Calculated properties

α-cristobalite SiO2(101) surface with 4.9 single silanol groups per nm², C atom (in C7H11Ru; bonded to 3 H and C; one of 2 alike) of the adsorbed product of the step O-H* + Ru(EtCp)(dmpd) → O-Ru(dmpd)* + EtCpH (dmpd = 2,4-dimethylpentadienyl), θ = 0.61 nm⁻² by r2SCAN ΔSCF on r2SCAN+rVV10 geometries (remark: its lab check passed, but had no case like this; the product may have lower forms) → C 1s core-level binding energy (CLBE, from the surface's pre-adsorption vacuum level, aligned to one measured peak) 290.48 eV